With r2SCAN, we obtain for Ca2MgAg5 (I4/mmm) a calcium 3d density of states at the Fermi energy per eV per calcium atom of 0.43 and a silver 4d density of states at the Fermi energy per eV per silver atom of 0.027.

With r2SCAN, we obtain for intermetallic BaAuGa3 (#107) a barium 5d density of states at the Fermi energy per eV per barium atom of 0.46, a gold 5d density of states at the Fermi energy per eV per gold atom of 0.089, a gallium 4s density of states at the Fermi energy per eV per gallium atom of 0.059 and a gallium 4p density of states at the Fermi energy per eV per gallium atom of 0.37.

With r2SCAN, we obtain for Nb3Co3N (niobium cobalt nitride) (#227) a niobium 4d density of states at the Fermi energy per eV per niobium atom of 0.93, a cobalt 3d density of states at the Fermi energy per eV per cobalt atom of 0.86 and a nitrogen 2p density of states at the Fermi energy per eV per nitrogen atom of 0.093.

Calculations on In2BiTe (indium bismuth telluride) (#166) with r2SCAN+rVV10 yield an indium 5s density of states at the Fermi energy per eV per indium atom of 0.14, an indium 5p density of states at the Fermi energy per eV per indium atom of 0.18, a bismuth 6s density of states at the Fermi energy per eV per bismuth atom of 0.011, a bismuth 6p density of states at the Fermi energy per eV per bismuth atom of 0.57, a tellurium 5s density of states at the Fermi energy per eV per tellurium atom of 0.020 and a tellurium 5p density of states at the Fermi energy per eV per tellurium atom of 0.15.

With r2SCAN, we obtain for TiCuAs2 (titanium copper arsenide) (#129) a titanium 3d density of states at the Fermi energy per eV per titanium atom of 1.34, a copper 3d density of states at the Fermi energy per eV per copper atom of 0.076, an arsenic 4s density of states at the Fermi energy per eV per arsenic atom of 0.030 and an arsenic 4p density of states at the Fermi energy per eV per arsenic atom of 0.14.

Calculations on V12CoSn3 (Pmmm) with r2SCAN yield a vanadium 3d density of states at the Fermi energy per eV per vanadium atom of 1.16, a cobalt 3d density of states at the Fermi energy per eV per cobalt atom of 0.55, a tin 5s density of states at the Fermi energy per eV per tin atom of 0.014 and a tin 5p density of states at the Fermi energy per eV per tin atom of 0.15.

Calculations on Cs3Sn2I9 (P-3m1) with r2SCAN+rVV10 yield a tin 5s density of states at the Fermi energy per eV per tin atom of 0.12, a tin 5p density of states at the Fermi energy per eV per tin atom of 0.026 and an iodine 5p density of states at the Fermi energy per eV per iodine atom of 0.058.

Calculations on TiIrPdCu (F-43m) with r2SCAN yield a titanium 3d density of states at the Fermi energy per eV per titanium atom of 0.40, an iridium 5d density of states at the Fermi energy per eV per iridium atom of 0.14, a palladium 4d density of states at the Fermi energy per eV per palladium atom of 0.16 and a copper 3d density of states at the Fermi energy per eV per copper atom of 0.062.